| crystal | system | method | remark | result |
|---|---|---|---|---|
| amorphous HfO2 between Ti3AlC(001) electrodes | model's 29 Hf atoms bonded to seven O in the amorphous HfO2 in a stack | PBEsol on r2SCAN geometries | atoms' shifts narrowly missed their lab check; one small model of the interface; the stack's own moments are left out; the shift's zero is unsure by a few tenths of an eV; the frozen core made Hf's shifts 21% too large in test molecules | mean initial-state Hf 4f binding-energy shift (relative to the mean line 3 to 5.5 Å from the metal in the amorphous HfO2) 0.00 eV; lowest initial-state Hf 4f binding-energy shift (relative to the mean line 3 to 5.5 Å from the metal in the amorphous HfO2) -0.60 eV; highest initial-state Hf 4f binding-energy shift (relative to the mean line 3 to 5.5 Å from the metal in the amorphous HfO2) 0.66 eV |
| Hf0.5Zr0.5O2/SiO2/Si(001) | model's 6 Hf atoms bonded to seven O in the amorphous Hf0.5Zr0.5O2 in a stack | PBEsol on HSE06 geometries | atoms' shifts narrowly missed their lab check; one small model of the interface; the frozen core made Hf's shifts 21% too large in test molecules | mean initial-state Hf 4f binding-energy shift (relative to the mean line inside the amorphous Hf0.5Zr0.5O2) -0.01 eV; lowest initial-state Hf 4f binding-energy shift (relative to the mean line inside the amorphous Hf0.5Zr0.5O2) -0.26 eV; highest initial-state Hf 4f binding-energy shift (relative to the mean line inside the amorphous Hf0.5Zr0.5O2) 0.30 eV |
| MIM capacitor with TiN(001) electrodes, amorphous HfO2 and amorphous SiO2 dielectrics and 1.7 added O per nm² | model's 2 Hf atoms bonded to eight O in the amorphous HfO2 in a stack | PBEsol on r2SCAN geometries | atoms' shifts narrowly missed their lab check; one small model of the interface; the shift's zero is unsure by a few tenths of an eV; the frozen core made Hf's shifts 21% too large in test molecules | mean initial-state Hf 4f binding-energy shift (relative to the mean line 3 to 5.5 Å from the metal in the amorphous HfO2) -0.02 eV; lowest initial-state Hf 4f binding-energy shift (relative to the mean line 3 to 5.5 Å from the metal in the amorphous HfO2) -0.09 eV; highest initial-state Hf 4f binding-energy shift (relative to the mean line 3 to 5.5 Å from the metal in the amorphous HfO2) 0.04 eV |
| m-phase HfO2(010) film between TiN(001) contacts with 7.5 added oxygen atoms per square nanometer | model's 4 Hf atoms bonded to eight O in the monoclinic HfO2(010) in a stack | PBEsol on r2SCAN geometries | atoms' shifts narrowly missed their lab check; one small model of the interface; the shift's zero is unsure by a few tenths of an eV; the frozen core made Hf's shifts 21% too large in test molecules | mean initial-state Hf 4f binding-energy shift (relative to the mean line 3 to 5.5 Å from the metal in the monoclinic HfO2(010)) 0.30 eV; lowest initial-state Hf 4f binding-energy shift (relative to the mean line 3 to 5.5 Å from the metal in the monoclinic HfO2(010)) 0.20 eV; highest initial-state Hf 4f binding-energy shift (relative to the mean line 3 to 5.5 Å from the metal in the monoclinic HfO2(010)) 0.39 eV |
| HfO2 on the Ga-terminated GaAs(001) surface | model's 12 Hf atoms bonded to seven O in the amorphous HfO2 in a stack | PBEsol on HSE06 geometries | atoms' shifts narrowly missed their lab check; one small model of the interface; the frozen core made Hf's shifts 21% too large in test molecules | mean initial-state Hf 4f binding-energy shift (relative to the mean line inside the amorphous HfO2) 0.10 eV; lowest initial-state Hf 4f binding-energy shift (relative to the mean line inside the amorphous HfO2) -0.23 eV; highest initial-state Hf 4f binding-energy shift (relative to the mean line inside the amorphous HfO2) 0.68 eV |
| amorphous SiO2 capped with amorphous HfO2 (model no. 2) | model's 17 Hf atoms bonded to seven O in the amorphous HfO2 in a stack | PBEsol on HSE06 geometries | atoms' shifts narrowly missed their lab check; one small model of the interface; the frozen core made Hf's shifts 21% too large in test molecules | mean initial-state Hf 4f binding-energy shift (relative to the mean line inside the amorphous HfO2) 0.05 eV; lowest initial-state Hf 4f binding-energy shift (relative to the mean line inside the amorphous HfO2) -0.51 eV; highest initial-state Hf 4f binding-energy shift (relative to the mean line inside the amorphous HfO2) 0.71 eV |
| amorphous In2O3 with an amorphous HfO2 overlayer | model's 22 Hf atoms bonded to seven O in the amorphous HfO2 in a stack | PBEsol on HSE06 geometries | atoms' shifts narrowly missed their lab check; one small model of the interface; the frozen core made Hf's shifts 21% too large in test molecules | mean initial-state Hf 4f binding-energy shift (relative to the mean line inside the amorphous HfO2) -0.01 eV; lowest initial-state Hf 4f binding-energy shift (relative to the mean line inside the amorphous HfO2) -0.28 eV; highest initial-state Hf 4f binding-energy shift (relative to the mean line inside the amorphous HfO2) 0.31 eV |
| HfSiO4 on Si(001) | model's 3 Hf atoms bonded to seven O in the amorphous HfSiO4 in a stack | PBEsol on HSE06 geometries | atoms' shifts narrowly missed their lab check; one small model of the interface; the frozen core made Hf's shifts 21% too large in test molecules | mean initial-state Hf 4f binding-energy shift (relative to the mean line inside the amorphous HfSiO4) -0.01 eV; lowest initial-state Hf 4f binding-energy shift (relative to the mean line inside the amorphous HfSiO4) -0.60 eV; highest initial-state Hf 4f binding-energy shift (relative to the mean line inside the amorphous HfSiO4) 0.68 eV |